Simulation summary

rev-vdW-DF2//r²SCAN+rVV10 gives the reaction Hf(MeCp)2Me2 → Hf(MeCp)2Me* + Me* (Hf(MeCp)2Me2 = dimethylbis(methylcyclopentadienyl)hafnium) on OH-terminated amorphous HfO<sub>2</sub> (6.7 OH nm⁻²) (simulation cell cross-section 1.19 nm²) (remark: r2SCAN+rVV10 missed its lab check on barriers; a lower path may exist; one patch of a glass that a learned potential made; other bonds change too) a transition-state energy (relative to the separated reactants) of 0.36 eV.

PBE0-D3(BJ) on r²SCAN+rVV10 geometries predicts that the reaction Si-O + HF → Si-F + H-O of one molecule with one Si-O bond in borosilicate glass with four B to 15 Si (modelled as Si30B8O72) (at one 1.63 Å bond picked for a low product, with the attacked Si bonded to 4 O, and the leaving O to 1 B and 1 Si at an angle of 137° to the bond) (remark: not checked against measurements; the glass is a bond-switching model) has an energy of the molecule beside the bond before it reacts (relative to the free gas and the empty glass) of -0.15 eV.

RPBE predicts that interstitial H at the coincidence interface of Si-terminated CoSi2(111) with bcc Ta(110) (one solute atom per 1.22 nm², matched at 5:8 surface cells, rotated by 24.7°, Ta strained by 0.5% and -1.5%) (remark: the same calculation in r2SCAN missed its lab check; an idealized interface, with no sites tried inside the Ta; the conductor would break within itself first) has a Rice-Wang change in the work of separation per solute atom (negative if embrittling) (solute on the Ta fracture surface) of -0.71 eV.

ωB97M-V//ωB97X-D3(BJ) predicts that the ligand-exchange reaction TiCl<sub>4</sub> + Al(N(CH<sub>3</sub>)<sub>2</sub>)3 → Ti(N(CH<sub>3</sub>)<sub>2</sub>)Cl<sub>3</sub> + Al(N(CH<sub>3</sub>)<sub>2</sub>)2Cl in the gas phase (remark: not checked against measurements) has a reaction enthalpy at 298 K of -56.7 kJ/mol, a Gibbs energy of reaction at 100 °C and 1 bar of -70.2 kJ/mol, a Gibbs energy of reaction at 200 °C and 1 bar of -73.6 kJ/mol, a Gibbs energy of reaction at 300 °C and 1 bar of -77.0 kJ/mol and a Gibbs energy of reaction at 400 °C and 1 bar of -80.3 kJ/mol.

DFT (r2SCAN) predicts that O at the Se position in 2H-tungsten diselenide (P6<sub>3</sub>/mmc, no. 194) (2H polytype, at the measured lattice, charge 0, C3v symmetry, local vibrational mode: the 2nd highest of 3, 2-fold degenerate) has a harmonic wavenumber of 486 cm-1 and a harmonic wavenumber (¹⁸O in place of ¹⁶O at the defect's O) of 459 cm-1.

transition-state theory on r²SCAN+rVV10 predicts that MoCl5 adsorbed on model native oxide of Mo: a-MoO<sub>3</sub>, 4.1 OH nm⁻² (simulation cell cross-section 1.46 nm²) (remark: not checked against measurements; one patch of a glass that a learned potential made) has a Arrhenius activation energy of molecular desorption (250 °C) of 1.04 eV, a log10 of the prefactor of molecular desorption in s⁻¹ (250 °C) of 17.5, a log10 of the rate constant of molecular desorption in s⁻¹ (150 °C) of 5.0, a log10 of the rate constant of molecular desorption in s⁻¹ (250 °C) of 7.4, a log10 of the rate constant of molecular desorption in s⁻¹ (350 °C) of 9.0 and a log10 of the rate constant of molecular desorption in s⁻¹ (450 °C) of 10.2.

scalar-relativistic MP2 gives a single gas-phase pair of neutral Ca and V atoms (spin-polarized (unrestricted), lowest state found) (remark: unlike r2SCAN's) a net number of unpaired spins (1.3 Å apart) of 1 and a net number of unpaired spins (1.5 Å apart) of 1.

r²SCAN+rVV10 predicts that HfO<sub>2</sub> in the monoclinic P21/c phase with cation-site fractions of 3.12% La and 3.12% Gd and a compensating O-site vacancy fraction of 1.56% (stress-free, Hf<sub>30</sub>LaGdO<sub>63</sub> SQS supercell, one configuration) (remark: not checked against measurements) has a mean optical permittivity of 4.56.

PBE0-D3(BJ)//ωB97X-D3(BJ) gives cleavage of the HfFCl–Cl bond in gas-phase HfFCl<sub>2</sub> (remark: not checked against measurements) a bond dissociation energy at 0 K of 5.26 eV.

r²SCAN with HSE06 band edges predicts that Gd on Zr's site in HfZrO4 (Cmmm) (remark: a further charge may be stable; this method missed its lab check) has a highest stable charge of 0.00 e and a lowest stable charge of -1 e.

RPBE//rev-vdW-DF2 gives the reaction H2* → 2 H* on Mo(110) precovered with 7.1 CO per nm² (1.12 nm² cell) an activation barrier from the adsorbed reactant of 0.13 eV, a reverse activation barrier from the separately adsorbed products of 0.91 eV, an energy of the transition state relative to the gas-phase reactant of 0.06 eV and an energy of the transition state less that on the clean surface, both relative to the gas of 0.19 eV.

ωB97X-D3(BJ) predicts that the gas-phase reaction Hf(N(CH3)2)3Cp + cyclo[NHSiH2NHSiH2] → Hf(cyclo[NSiH2NHSiH2])(N(CH3)2)2Cp + HN(CH3)2 (second reactant: a molecular model of a silazane ring of two Si; surface modeled: silicon nitride) (remark: a structure keeps a stray imaginary mode) has an activation entropy at 298 K and 1 bar (from separated reactants, singlet path) of -209.4 J/(mol K) and a zero-point contribution to the activation enthalpy (from separated reactants, singlet path) of -0.9 kJ/mol.

r²SCAN+rVV10 predicts that the reaction Si2H6(g) → Si2H5* + H* (dissociative adsorption) at the two atoms of one dimer (bare Si and bare Si) on clean Si<sub>0.25</sub>Ge<sub>0.75</sub>(001) 2x1 (periodic surface cell, 2.51 nm²) (remark: one random arrangement of the alloy) has a Si-Si distance at the transition state (a bond that the reaction forms) of 2.81 Å, a H-Si distance at the transition state (a bond that the reaction forms) of 1.60 Å, a Si-H distance at the transition state (a bond that the reaction breaks) of 1.73 Å and a lower bound on the transition state's imaginary frequency of 133 cm-1.

DFT (r2SCAN) predicts that Y at the Ga position in monoclinic gallia (octahedral Ga site, neutral charge state) has a displacement of Y from the lattice site of 0.15 Å.

binary-encounter-Bethe (BEB) theory on Hartree-Fock orbitals with an ωB97M-V threshold gives gaseous WCp(NO) (name: (cyclopentadienyl)(nitrosyl)tungsten) (remark: not checked against measurements; its ionization threshold is unsure; Hartree-Fock's electronic state may differ from DFT's; a ground state's spin is unsure; spin-contaminated) a peak total electron-impact ionization cross section of 18.2 Å² and an electron energy at the peak of the ionization cross section of 77 eV.

r²SCAN+rVV10 gives the reaction Si-H + HF → Si-F + H2 of one molecule with one Si-H bond in amorphous H<sub>12</sub>Si<sub>108</sub> (a-Si:H, 10 at.% H) (at one 1.49 Å bond picked as typical, with the attacked Si bonded to 2 H and 2 Si, and the leaving H to 1 Si, in the product) (remark: a learned potential made the glass) a distance from the attacked Si to the molecule's F of 1.63 Å.

transition-state theory on rev-vdW-DF2//r²SCAN+rVV10 predicts that the reaction SiMe2(NMe2)2 → SiMe2(NMe2)* + NMe2* (SiMe2(NMe2)2 = bis(dimethylamino)dimethylsilane) on non-crystalline RuO<sub>2</sub> skin on Ru(0001) carrying 3.8 OH groups per nm² (native oxide of ruthenium, modelled) (lateral cell area 1.57 nm², under 10 Pa of gas) (remark: this method missed its lab check on sticking probabilities; includes a change of the surface's moments; includes a rearrangement of the surface; its electronic state is in doubt; one patch of a glass that a learned potential made; with estimated vibrations) has a log10 of the net rate per site in s⁻¹, ignoring competing reactions (150 °C) of -2.8, a log10 of the net rate per site in s⁻¹, ignoring competing reactions (250 °C) of -2.6, a log10 of the net rate per site in s⁻¹, ignoring competing reactions (350 °C) of -2.5 and a log10 of the net rate per site in s⁻¹, ignoring competing reactions (450 °C) of -2.6.

DFT (r2SCAN) gives polar Pca2₁ ZrO<sub>2</sub> containing Cr on 18.8% of cation sites together with compensating O-site vacancies on 4.69% of O sites (stress-free, Zr<sub>26</sub>Cr<sub>6</sub>O<sub>61</sub> SQS supercell, one configuration) (remark: not checked against measurements; the polar phase is strongly distorted) a Hill bulk modulus of 164 GPa and a Hill shear modulus of 75 GPa.

RPBE ΔSCF on r²SCAN+rVV10 geometries gives a Br atom (bonded to 3 Rh of the surface) of reacted HBr (split into Br (on Rh) and H (on Rh)) on bare Rh(111) surface (θ = 1.01 nm⁻²) (remark: other products may be lower) a core-level Br 3d5/2 binding energy (from the Fermi level, calibrated to one measured line) of 69.20 eV.

ωB97M-V/SMD//B3LYP-D4 with 12 explicit outer waters gives [Al(H<sub>2</sub>O)<sub>6</sub>]^3+ + C<sub>4</sub>H<sub>4</sub>O<sub>6</sub>^2- = [Al(C<sub>4</sub>H<sub>4</sub>O<sub>6</sub>)(H<sub>2</sub>O)<sub>4</sub>]^+ + 2 H<sub>2</sub>O (aqueous) (ligand, in any protonation state: L-tartrate) (remark: this method missed its lab check; the method's mean absolute error on like measurements is 1.8 log units) a log10 of the binding constant at 25 °C of 7.0 and a standard Gibbs energy of reaction at 25 °C of -40.0 kJ/mol.

r²SCAN with HSE06 band edges predicts that Ni at the Si position in GeSi<sub>3</sub> (P-4m2, no. 115) (ordered alloy, Wyckoff position 1c coordinated by 4 Si atoms at 2.36 Å on average) (remark: unreliable, as a larger cell changes the relaxation energy greatly; this method missed its lab check on levels) has a mean phonon energy (hole capture at charge -1) of 31 meV.

DFT (r2SCAN) gives an oxygen vacancy in a TiN(001)/a-Ta<sub>2</sub>O<sub>5</sub>/TiN(001) electrode stack (at interface 1, 2.1 Å away from the last atomic plane of the electrode, bonded to 2×Ta and 1×Ti, 8.6×10¹³ cm⁻²) (remark: one site in one model; not checked against measurements) a formation energy at the electrode's Fermi level (against O2 molecules) of 6.01 eV, a scavenging energy to move this site's O into the electrode (negative if favourable) (on an inner site of the electrode's N, which is pushed towards the interface or into it) of 6.50 eV, a scavenging energy to move this site's O into the electrode (negative if favourable) (in a vacancy of N that the electrode already has) of 1.29 eV and an energy to move this site's O to the nearer interface (negative if favourable) of 2.62 eV.

RPBE ΔSCF on r²SCAN+rVV10 geometries gives a Cl atom (bonded to Mo) of intact adsorbed MoO2Cl2 on adsorbate-free (111) surface of CoSi<sub>2</sub> with Si/Co/Si as its top three atomic layers (θ = 0.91 nm⁻²) (remark: its lab check passed, but had no case like this; partly dissociated, with a bond stretched by over 18%) a core-level Cl 2p3/2 binding energy (from the Fermi level, calibrated to one measured line) of 197.31 eV.

transition-state theory on r²SCAN+rVV10 predicts that the reaction H* + H* → H2(g) (recombinative desorption) at the two atoms of one dimer (Si-H and Si-H) on otherwise adsorbate-free Si(001) 2×1 surface with one As atom in the subsurface directly under the adsorption site (periodic surface cell, 2.36 nm²) (remark: this method missed its lab check on barriers) has a log10 of the rate constant of crossing the barrier in s⁻¹ (400 °C) of -5.7, a log10 of the rate constant of crossing the barrier in s⁻¹ (600 °C) of -1.3, a log10 of the rate constant of crossing the barrier in s⁻¹ (800 °C) of 1.5 and a log10 of the rate constant of crossing the barrier in s⁻¹ (1000 °C) of 3.4.

DFT (r2SCAN) gives a defect pair of a vacancy on the N sublattice and Mg at the Al position in w-aluminum nitride (charge state 0) (remark: the vacancy's electrons may be shared out unevenly) a Bader charge of Al (mean over 2 atoms 2.4 Å from the defect's centre, the lower in value of 2 sorts there) of 1.79 e, a Bader charge of Al (one atom 2.4 Å from the defect's centre, the higher in value of 2 sorts there) of 1.99 e, a Bader charge of N (mean over 3 atoms 2.5 Å from the defect's centre) of -2.37 e, a Bader charge of N (one atom 2.9 Å from the defect's centre) of -2.41 e, a Bader charge of N (mean over 2 atoms 3.2 Å from the defect's centre) of -2.40 e and a Bader charge of Al (mean over 2 atoms 3.2 Å from the defect's centre) of 2.40 e.

ωB97M-V//ωB97X-D3(BJ) gives gaseous As(CF3)3 (name: tris(trifluoromethyl)arsine) (remark: not checked against measurements) an adiabatic electron affinity of 0.87 eV and an anion vertical detachment energy of 2.93 eV.

HSE06 on r²SCAN geometries predicts that hexagonal SiC (4H, P6₃mc) with 3.0×10²¹ Bi atoms/cm³ occupying 6.25% of the C positions (ordered neutral h-site dopants, 4 Si neighbors, undoped-host lattice (r2SCAN), site sym. 3m, w/o SOC) (remark: not checked against measurements; another form is close in energy, and other methods may prefer it; one dopant per cell can't show mixed charge states) has a number of free carriers per dopant in the host's bands of 0.00.

RPBE//rev-vdW-DF2 gives the reaction NH* + O* → OH* + N* on Si-terminated IrSi(011) (axes b < a < c) an activation barrier from the separately adsorbed reactants of 0.13 eV.

HSE06 ΔSCF on r²SCAN+rVV10 geometries predicts that a C atom (bonded to 3 H and C; one of 4 alike) of intact adsorbed Hf(OEt)4 on β-Si<sub>3</sub>N<sub>4</sub>(0001) slab terminated by 6.0 NH<sub>2</sub> and 6.0 NH per square nanometer of surface (θ = 0.67 nm⁻²) (remark: not checked against measurements) has a core-level C 1s binding-energy shift (relative to C bonded to 3 H and C in gaseous Hf(OEt)4) of -1.17 eV.

HSE06 (relaxed in HSE06) gives oxygen interstitial (O_i) in amorphous In-Zn oxide with In:Zn = 1:1 (at a site where it rests at charge 0 as a peroxide ion, with O bonded to Zn at 2.01 Å, Zn at 2.09 Å, In at 2.22 Å, and O bonded to In at 2.15 Å, In at 2.46 Å) (remark: a learned potential made the glass; not checked against measurements, and a related check on crystals missed; the RPA puts such levels lower in energy; one site in one model) a transition level below conduction band (0/-2) of 0.82 eV.

ωB97X-D3(BJ) gives gaseous Ru(allyl)(CO) (name: (allyl)(carbonyl)ruthenium) a Hirshfeld charge on the Ru atom of 0.34 e, a Hirshfeld charge on the allyl ligand of -0.17 e, a Hirshfeld charge on the carbonyl ligand of -0.17 e, a Hirshfeld spin population on the Ru atom of 1.00, a Hirshfeld spin population on the allyl ligand of 0.01 and a Hirshfeld spin population on the carbonyl ligand of -0.01.

HSE06 on r²SCAN geometries predicts that an O atom (bonded to 1 In and 3 Zn at 1.93 to 2.26 Å) in amorphous ternary oxide containing indium and zinc in a mole ratio of 1 to 3 (quenched structure 3, no defects) (remark: such values missed their lab check; a learned potential made the glass) has a quadrupole coupling C_Q of ¹⁷O of -2.37 MHz.